Simulation summary

1. Hg2Mg3S4Se [R3m]: PW91 atomic volume 25 A^3/atom
2. ordered In0.375Ga0.625Se, 2D slab, -1% biaxial strain in its plane: LDA average electron effective mass 0.16 m_0